DFT results

compound & space group & method & result \\
\hline
SrCa3O4 & Pm-3m & HSE & theoretical least direct gap 5.02 eV; theoretical band gap with spin-orbit coupling 4.98 eV; density 3.83 g/cm³; energy above competing phases 41 meV/atom \\
monoclinic YTa3O9 & No. 11 & HSE & theoretical least direct gap 5.09 eV \\